{"formula": "amorphous SiO2 with 4.1 OH/nm²", "case": "reaction Ru(PhEt)(Et-chd) → Ru(PhEt)* + Et-chd (Ru(PhEt)(Et-chd) = (1-ethyl-1,4-cyclohexadiene)(ethylbenzene)ruthenium) at a full inhibitor layer of butylphosphonic acid (bound by BuPO3H2 + OH* → PC4H10O3* + H2O; 3.4 per nm²), cell footprint 1.45 nm², gas pressure set to 10 Pa", "xc": "transition-state theory on rev-vdW-DF2//r2SCAN+rVV10", "remark": "not checked against measurements; from a constrained structure, not a true saddle; one patch of a glass that a learned potential made; the constraint may raise the top; the slab has a lower form; the true top may be higher; with estimated vibrations", "base-10 logarithm of the unimolecular rate constant from the adsorbed state in s⁻¹ at 250 °C": -30.5}